Simulation summary

r2SCAN+rVV10 run on alpha-cristobalite SiO2 (101) surface carrying 4.9 × 10¹⁴ single silanols/cm², band of the bend of OH bonded to Si (mixed with the Si-O stretch of OH bonded to Si; motion of the slab's own bonds; 2 modes per cell) at the reacting site after the step O-HfI3* + H → O-HfI2* + HI (earlier: HfI4 binds at O-H and loses I as HI), 1.6 nm² per periodic cell (remark: the product may have lower forms) finished: share of the named motion in the band = 52 %
r2SCAN+rVV10 run on Si(110) surface with all other sites capped by H, band of the rock of SiH3 bonded to Si (mixed with the motion of the slab's own bonds; 2 modes per cell) at the reacting site after the step SiH3CH3(g) → SiH3* + CH3* (at two bonded surface atoms (bare Si and bare Si)), 1.3 nm² per periodic cell (remark: the product may have lower forms) finished: share of the named motion in the band = 79 %